At the PET-OMat-S (machine-learned potential) level, a neutral Ca-on-Sn antisite (site 3 of 3) in Ca2IrSn8 (P4/mmm) (33-atom cell, from the pure elements) shows a ΔE_f of -0.89 eV.

At the DFT-PBEsol level, the neutral point defect V_N in cubic Zn₄P₆N₁₂Se (I4̄3m, No. 217) (pure-element reservoirs, 46-atom supercell) shows a ΔE_f of 3.84 eV.

At the DFT (LDA) level, a neutral S vacancy (next to 2 Sn and 1 Zr) in ZrSnS4 (C2/m) (36-atom cell, from the pure elements) (remark: doubtful: it includes the strain energy of another functional's geometry) shows a ΔE_f of 2.16 eV.

At the DFT-PBEsol level, the neutral point defect V_Zn in trigonal Zn₃AuRhIrZr₃ (P3, No. 143) (pure-element reservoirs, 27-atom supercell) shows a ΔE_f of 1.78 eV.